DFT results

Formula, Symmetry, System, Theory, "Electron Fermi-surface complexity factor (carrier density 10¹⁹ cm⁻³, T = 300 K)", n-type power factor anisotropy at 300 K (best-axis peak over worst-axis value at the same doping), "Nv*K* (p-type, 10¹⁹ cm⁻³, 300 K)", Ratio of the maximum p-type power factor along the best axis to the worst-axis power factor at the same carrier concentration and 300 K
trigonal MgInAsTe, No. 156, "temperature: 300, doping: 19", r²SCAN, 0.8, 2.3, 0.9, 1.0